First-principles data

Formula	Symmetry	Case	Functional	Remark	Result
freestanding (001)-oriented HfO2 thin film 6 cation layers thick, cut from the ferroelectric orthorhombic Pca2_1 phase	-	[001] polar axis, 1×2 in-plane cell, 1 OH⁻ per 52 Å² cell bound to the positive side, each balanced by one H⁺ bound to the negative side	LDA on r²SCAN+rVV10 geometries	not checked against measurements; includes the effect of the field from its faces' net charge	surface excess energy per unit area relative to the parent crystal and gaseous H2O at 0 K, averaged over both sides 1.747 J/m²; ΔE vs. bulk m-phase (P21/c) and free H2O at 0 K 524.6 meV per cation
elementary step AlHBr2* + * → AlBr2* + H* on W(110)	-	-	harmonic transition-state theory on r²SCAN+rVV10//rev-vdW-DF2	the same calculation in rev-vdW-DF2 missed its lab check on barriers; a bond is so stretched that an adsorbate may be little more than its pieces	log10 of the backward rate constant in site⁻¹ s⁻¹ at 300 °C and unit coverages 7.3
dissociation of adsorbed CH3C(CH3)NCHC into CH3C(CH2)NCHC* and H* on Si-terminated CoSi2(111)	-	-	harmonic transition-state theory on r²SCAN+rVV10//rev-vdW-DF2	the same calculation in rev-vdW-DF2 missed its lab check on barriers	log10 k_fwd (s⁻¹) at 200 °C 6.0; log10 k_fwd (s⁻¹) at 300 °C 7.2; log10 k_fwd (s⁻¹) at 400 °C 8.0; log10 of the backward rate constant in site⁻¹ s⁻¹ at 300 °C and unit coverages 6.9
wurtzite-structure AlN with 16.7% of its cation sites occupied by B	-	unstressed, disorder represented by a single Al40B8N48 quasirandom cell	DFT (LDA)	-	static dielectric constant in the c-plane, strain-clamped 8.72; κ_33 (static, fixed strain) 10.17
elemental silicon	-	Re_i center, total magnetic moment 1 μB for q = 0 and 2 μB for q = -1	hybrid DFT (HSE06)	the spin is unsure; such values missed their lab check	PL band width W(0 K) for hole capture by the -1 state 0.06 eV
gas-phase dissociative electron attachment e⁻ + Si(NH2)(NMe2) → Si(NH2)⁻ + NMe2	-	-	r²SCAN-D4//ωB97X-D3(BJ)	not checked against measurements; a ground state's spin is unsure	thermochemical threshold E_th(0 K) 3.31 eV
Zr3Pd4	R-3	r2SCAN structure	hybrid DFT (HSE06)	-	ρ₀λ product along a (constant mean free path approximation) 27.5 ×10⁻¹⁶ Ω m²; (ρ₀λ)_c, constant mean free path 15.1 ×10⁻¹⁶ Ω m²; resistivity-mean free path product ρλ in the constant-λ approximation (from the orientationally averaged conductivity) 21.6 ×10⁻¹⁶ Ω m²
SrO/BaO superlattice (rock salt, (110) orientation)	-	3 and 1 cation planes in turn, stress-free, space group Pmmm, pseudocubic axes a ≤ b	DFT (LDA)	the same calculation in r2SCAN+rVV10 missed its lab check	frequency of the a-polarised soft phonon 52 cm-1; wavenumber of the soft transverse optical phonon polarised along b 52 cm-1; frequency of the soft mode polarized along c 145 cm-1; ratio of the soft-mode dielectric strength to the ionic permittivity along a 0.45; soft-mode share of the b-axis lattice permittivity 0.45; soft-mode share of the c-axis lattice permittivity 0.75
TaNi2Te3	No. 11	r²SCAN meta-GGA geometry, axes labelled c, a, b from longest to shortest	DFT-PBEsol	without dispersion, so weakly bound layers or chains may lie too far apart	mean Fermi velocity v_F 2.97 ×10⁵ m/s
gas-phase dissociative electron attachment e⁻ + InCl2(dmp) → InCl2 + dmp⁻	-	dmp: 3-dimethylaminopropyl	B2GP-PLYP-D3(BJ)//ωB97X-D3(BJ)	not checked against measurements	thermochemical threshold E_th(0 K) 3.67 eV
isolated neutral Br–Zr diatomic system	-	lowest electronic state found, classical scattering, repulsive part of the potential, vs. center-of-mass energy	scalar-relativistic ωB97M-V	not checked against measurements	momentum-transport cross section for collisions at 100 eV 4.86 Å²; momentum-transport cross section for collisions at 300 eV 2.96 Å²; momentum-transport cross section for collisions at 1000 eV 1.54 Å²; momentum-transport cross section for collisions at 3000 eV 0.815 Å²
IGZO	#10	technetium on the gallium site, ordered cation arrangement, net magnetization 2 μB (q = +2), 3 μB (q = +1)	hybrid DFT (HSE06)	from an extrapolated curve; such values missed their lab check	lattice relaxation energy in charge state +1, starting from the relaxed structure of charge state +2 1.37 eV; Huang–Rhys factor in charge state +1, starting from the geometry of charge state +2 37
a single Cu adatom at an A step (with a square microfacet) of Rh(111)	-	-	r²SCAN+rVV10	this method missed its lab check on metal adatoms; the slab's magnetism may be an artefact	adsorption energy at the step foot, relative to the free atom (negative = bound) -4.324 eV
gas-phase dissociative ionization e⁻ + AlMeF2 → AlF2 + CH3⁺ + 2 e⁻	-	-	ωB97M-V//ωB97X-D3(BJ)	not checked against measurements	thermochemical threshold E_th(0 K) 13.46 eV
α-quartz SiO2(0001) slab at a geminal hydroxyl coverage of 9.7 OH/nm²	-	etch step (*O)2SiF(OH) + HCl(g) → (*O)2SiClF + H2O(g) (HCl replacing OH), 1.44 nm² supercell	HSE06-D3(BJ)//r²SCAN+rVV10 with a ωB97M-V cluster correction	not checked against measurements	ΔE_ads prior to reaction (< 0 when bound) -0.25 eV; ΔE (separated reactants → separated products) 0.63 eV; relative energy of the adsorbed product state (separated reactants = 0) 0.16 eV; E_des of the gaseous product 0.47 eV
beta-gallium sesquioxide	No. 12	Ag_i center	r²SCAN with HSE06 band edges	a lower state may be missing; less sure for a partly filled d or f shell; an unsure finite-size correction; the host's gap may be too narrow	ε(3+/2+) − E_v 0.84 eV; E_c − ε(3+/2+) 3.35 eV